At the SG4 level, the (110) surface of ScRhCuAl in F-43m (8.7 Å film) shows an electron work function of 3.87 eV.